Calculated properties

Q: What does r²SCAN+rVV10 give for the reaction [C4H10O3P]H* + Hf(NMe2)4 → [C4H10O3P]Hf(NMe2)3* + HNMe2 (Hf(NMe2)4 = tetrakis(dimethylamido)hafnium) at a full inhibitor layer of butylphosphonic acid (bound by BuPO3H2 + OH* → PC4H10O3* + H2O; 4.5 per nm²) on hydroxylated ZrO2(-111) in the monoclinic phase, with 4.5 bridging OH/nm² (1.33 nm² cell) (remark: not checked against measurements; an unconfirmed saddle; the reference layer relaxed to a lower form)?
A: The apparent barrier (transition state vs. separated reactants) is -0.46 eV and the reaction barrier from the adsorbed state is 0.31 eV.

Q: What does r²SCAN+rVV10 give for the reaction Si-O + HF → Si-F + H-O of one molecule with one Si-O bond in Si30B8O72 model of borosilicate glass with four B for every 15 Si (at one 1.62 Å bond picked for a low transition state, with the attacked Si bonded to 4 O, and the leaving O to 2 Si at an angle of 130° to the bond) (remark: the glass is a bond-switching model; the attacked bond doesn't fully break)?
A: The ZPE(TS) − ZPE(free gas) − ZPE(empty glass) is 0.00 eV and the zero-point vibrational energy correction to the reaction energy (isolated molecule and bare glass as reactants) is 0.10 eV.

Task: estimate the r2SCAN result for N on O's site next to a vacancy of O in HfO2 (Pca21) (in its lowest form at each charge) (remark: the supercell may bias an open shell's anisotropy; not checked against measurements).
Answer: biaxial strain coefficient of the formation energy, (001) plane, tensile strain positive, charge state q = 0 36 meV/% and dE_f/dε (uniaxial stress ∥ [100], tensile ε > 0, q = 0) 17 meV/%

Q: What does r²SCAN+rVV10 + harmonic transition-state theory on rescaled r²SCAN geometries and vibrations give for diffusion of interstitial F in cubic Al1 Mo3 (Pm-3n, no. 223) (under 1 bar each of HF and H2, as if the solution stayed dilute and no compound formed) (remark: not checked against measurements)?
A: The log10 P (permeability in atoms/m/s, T = 100 °C) is -39.1, the log10 P (permeability in atoms/m/s, T = 400 °C) is -13.8 and the log10 P (permeability in atoms/m/s, T = 800 °C) is -2.1.

Task: estimate the transition-state theory on optB88-vdW//r²SCAN+rVV10 result for the reaction O-H* + Ti(NMe2)4 → O-Ti(NMe2)3* + HNMe2 (Ti(NMe2)4 = tetrakis(dimethylamido)titanium) at a full inhibitor layer of bis(dimethylamino)dimethylsilane (bound by SiMe2(NMe2)2 + H* → SiC4H12N* + C2H7N; 2.1 per nm²), less one molecule per cell, on amorphous SiO2 with 4.1×10¹⁴ OH/cm² (1.45 nm² cell, gas at 10 Pa) (remark: not checked against measurements; one patch of a glass that a learned potential made; the reference layer relaxed to a lower form; the slab has a lower form; with estimated vibrations).
Answer: log10 of net reaction events per site per second at 150 °C, disregarding competing reactions 4.2, log10 of net reaction events per site per second at 250 °C, disregarding competing reactions 4.2 and log10 of net reaction events per site per second at 350 °C, disregarding competing reactions 4.0

Task: estimate the LAK on r²SCAN geometries result for an O atom (bonded to 1 In, 1 Ga and 2 Zn at 1.83 to 2.22 Å) in amorphous In-Ga-Zn oxide (In:Ga:Zn = 2:1:1) (defect-free, quenched sample 7) (remark: such values missed their lab check; a learned potential made the glass).
Answer: electric quadrupole coupling constant C_Q of the O-17 nucleus 1.91 MHz

Q: What does rev-vdW-DF2 give for O in place of one Si atom 2.5 Å below the Ni/Si-terminated NiSi(111) surface (axes b < a < c, O relaxes off the site) (remark: this method missed its lab check on pure metals; a whole plane shifted sideways, so it may depend on the slab's size; metastable, as the impurity lies over 1 eV lower away from the site; reference state: a whole plane shifted sideways, so it may depend on the slab's size)?
A: The solute segregation energy (zero at the corresponding site 4.9 Å deep, negative where this site is more stable) is -0.09 eV.

Task: estimate the PBEsol result for polar orthorhombic (Pca21) HfO2 with Sc on 6.25% of the cation sites and compensating vacancies on 1.56% of the O sites (stress-free, one quasi-random Hf30Sc2O63 cell) (remark: not checked against measurements).
Answer: Hill-averaged bulk modulus 216 GPa and Hill average of the shear modulus, μH 106 GPa

Q: What does HISS give for nitrogen substituting for oxygen in amorphous indium gallium zinc oxide (In:Ga:Zn = 3:2:1) (at an O site originally bonded to Ga at 1.87 Å, Zn at 2.04 Å, Zn at 2.09 Å, In at 2.10 Å, Fermi level at the conduction band minimum, against ½N2 and ½O2) (remark: a learned potential made the glass; not checked against measurements, and a related check on crystals missed; a single hole may be bound too weakly; one site in one model)?
A: The defect formation energy E^f[X^q] for q = 0 is 5.28 eV.

Q: What does LAK on r²SCAN geometries give for a Ga atom (bonded to 5 O; to 4 O without the defect; 2.90 Å from the defect) at an O vacancy (charge +2; the missing O was bonded to 3 Ga; nearest metals Ga at 1.9 Å, Ga at 2.0 Å, Ga at 2.1 Å, Ga at 2.7 Å and Ga at 2.9 Å) in amorphous Ga2O3 (remark: such values missed their lab check; a learned potential made the glass)?
A: The ⁷¹Ga QCC (C_Q) is -14.1 MHz.

Q: What does r2SCAN give for a freestanding (110) thin film (t = 1.78 nm) of cubic Mo (Im-3m, no. 229) (8 atomic layers, with 7.1 F atoms/nm² adsorbed in an ordered layer on the top face) (remark: not checked against measurements)?
A: The fluorine adsorption energy ΔE_ads per adatom (referenced to ½ F2, negative if favorable, without zero-point correction) is -4.29 eV.

Task: estimate the HSE06 on r²SCAN geometries result for an O atom (bonded to 1 In, 2 Ga and 1 Zn at 1.90 to 2.36 Å) in a-InGaZnO4 at a low density of 5.53 g/cm³ (defect-free, quenched sample 8) (remark: such values missed their lab check; a learned potential made the glass).
Answer: electric quadrupole coupling constant C_Q of the O-17 nucleus -2.51 MHz

Task: estimate the ωB97X-D3(BJ) result for an intermediate of the gas-phase ligand exchange Nb((CH3)3CN)(N(CH3)2)3 + SiH2Cl2 → Nb((CH3)3CN)(N(CH3)2)2Cl + SiH2ClN(CH3)2 (singlet, with both the old and the new bonds, off the path).
Answer: ΔS with respect to the free reactants at 298 K and 1 bar -196.1 J/(mol K) and Hirshfeld group charge Q of the atoms originating from the first reactant 0.24 e

Task: estimate the transition-state theory on RPBE result for an Ni monomer at an A step, the kind with square microfacets, on Ni(111) (remark: the same calculation in r2SCAN+rVV10 missed its lab check on barriers; the prefactor is assumed, and may be tenfold off).
Answer: exchange rate per path for step descent at 25 °C 310000 s⁻¹, exchange rate per path for step descent at 100 °C 7.5e+06 s⁻¹, exchange rate per path for step descent at 250 °C 2.8e+08 s⁻¹ and exchange rate per path for step descent at 400 °C 2.1e+09 s⁻¹

Task: estimate the ωB97M-V/SMD//B3LYP-D4 with no outer waters result for [Cu(SO4)2]³⁻(aq) (linear, singlet, ligand bound by 2 sulfuryl O; ligand, in any protonation state: sulfate).
Answer: Wiberg bond order from Cu to the ligand's sulfuryl O 0.24

Task: estimate the B2GP-PLYP-D3(BJ)//ωB97X-D3(BJ) result for gas-phase PH3⁺ formation via e⁻ + NbF5(PH3) → NbF5 + PH3⁺ + 2e⁻ (remark: not checked against measurements).
Answer: 0 K thermochemical threshold energy 10.26 eV